DFT results

Q: What does r²SCAN give for LiSi2N3 (Cc, no. 9)?
A: The shear modulus is 131 GPa and the Young's modulus is 316 GPa.

Q: What does r²SCAN give for VMo2S4 (C2/m, no. 12)?
A: The shear modulus is 70 GPa and the Young's modulus is 169 GPa.

Task: estimate the r²SCAN result for Na2CoN (P-3m1).
Answer: shear modulus 28 GPa and Young's modulus 72 GPa

Q: What does r²SCAN give for Ru2AlB2 (Cmmm)?
A: The shear modulus is 111 GPa and the Young's modulus is 289 GPa.

Task: estimate the r²SCAN result for BaLa2Ir2H12Te (C2/m, no. 12).
Answer: shear modulus 34 GPa and Young's modulus 83 GPa

Task: estimate the r²SCAN result for SiC (P2_1, no. 4).
Answer: shear modulus 179 GPa and Young's modulus 420 GPa
As measured, SiC (4H, P63mc) has a Young's modulus of 480 GPa (single crystal, 298 K, p-type layer, doubly-clamped beams, resonant beam frequency). As measured, SiC (phase not stated) has a shear modulus of 200 GPa (ceramic).

Task: estimate the r²SCAN result for Ba3MnTa2O9 (P-3m1, no. 164).
Answer: shear modulus 78 GPa and Young's modulus 200 GPa

Task: estimate the r²SCAN+U result for Hg2Mn3O8 (C2/m, no. 12).
Answer: shear modulus 38 GPa and Young's modulus 104 GPa

Task: estimate the r²SCAN+rVV10 result for Cs2Sb2TeS3 (P-1, no. 2).
Answer: shear modulus 9 GPa and Young's modulus 23 GPa

Q: What does r²SCAN+rVV10 give for GdPd15SbSe31 (P1, no. 1)?
A: The shear modulus is 21 GPa and the Young's modulus is 54 GPa.

Q: What does r²SCAN+rVV10 give for ZnIn2Te4 (I-4, no. 82)?
A: The shear modulus is 18 GPa and the Young's modulus is 45 GPa.

Task: estimate the r²SCAN result for Ni12Cu4Zn6PbBi2 (P4/mmm, no. 123).
Answer: shear modulus 29 GPa and Young's modulus 79 GPa

Task: estimate the r²SCAN result for CdOsO4 (Cmmm, no. 65).
Answer: shear modulus 53 GPa and Young's modulus 143 GPa

Task: estimate the r²SCAN result for Sc2BiO (P4/nmm).
Answer: shear modulus 38 GPa and Young's modulus 100 GPa

Task: estimate the r²SCAN+U result for MnTiO4 (P-42_1m, no. 113).
Answer: shear modulus 121 GPa and Young's modulus 310 GPa

Task: estimate the r²SCAN+rVV10 result for GeSi8C9 (P6_3cm, no. 185).
Answer: shear modulus 198 GPa and Young's modulus 459 GPa

Q: What does r²SCAN give for Ni3In2Sn (Pmma)?
A: The shear modulus is 57 GPa and the Young's modulus is 148 GPa.

Task: estimate the r²SCAN+rVV10 result for CuAu-ordered InGaP2 (P-4m2).
Answer: shear modulus 43 GPa and Young's modulus 110 GPa

Task: estimate the PBEsol result for TiTaVCo3Sn2Bi (Cm).
Answer: shear modulus 70 GPa and Young's modulus 184 GPa

Task: estimate the r²SCAN result for Ag11V12O36 (Cm, no. 8).
Answer: shear modulus 15 GPa and Young's modulus 43 GPa

Q: What does r²SCAN give for CaNiPt4 (P-6m2, no. 187)?
A: The shear modulus is 69 GPa and the Young's modulus is 183 GPa.

Task: estimate the r²SCAN+rVV10 result for AuZn4 (I4/m, no. 87).
Answer: shear modulus 26 GPa and Young's modulus 72 GPa

Task: estimate the r²SCAN+rVV10 result for TcTe7S4O28 (P1, no. 1).
Answer: shear modulus 22 GPa and Young's modulus 54 GPa

Q: What does r²SCAN+rVV10 give for CuSn2Sb3 (Cc, no. 9)?
A: The shear modulus is 24 GPa and the Young's modulus is 62 GPa.